DFT results

When rhombohedral ZnHgSeTe (11$\bar{2}$0) (No. 160) (8.8 Å slab) is calculated with GGA-PBE, the E$_{vac}$ − E$_{VBM}$ is 5.31 eV.
When the (110) surface of rock-salt ZnO (Fm-3m) (6.0 Å film) is calculated with HSE, the electron affinity is 4.61 eV. Experiment gives ZnO (P63mc) an electron affinity of 4.2 eV (approximate value).
We ran GGA-PBEsol on monoclinic In$_{2}$Al$_{3}$P$_{3}$Sb$_{2}$ (No. 8) and found that its formation energy is -0.23 eV atom⁻¹.
We ran WC on rhombohedral PtMgO$_{2}$ (11$\bar{2}$0) (No. 166) (7.4 Å slab) (remark: doubtful: it includes the strain energy of another functional's geometry) and found that its E$_{surf}$ is 1.12 J/m2.